## Ni<sub>4</sub>AuS<sub>8</sub> (F-43m), point defect Ni<sub>S</sub>[0] (4-fold site), 26-atom simulation cell, with respect to the elemental phases
DFT-PBEsol results
formation energy E<sub>f</sub>: 1.7 eV